DFT results

Compound, Symmetry, System, Theory, Remark, Highest phonon wavenumber at q = 0 (without LO–TO splitting) [cm⁻¹]
intermetallic Zr₂TiCu, No. 123, under biaxial strain of +1% in the (100) plane, r2SCAN meta-GGA, without LO-TO splitting, 229
manganese zinc carbide (Mn₃ZnC), No. 221, under biaxial strain of -1.2% in the (110) plane, MACE-MPA-0 (machine-learned potential), without LO-TO splitting, 591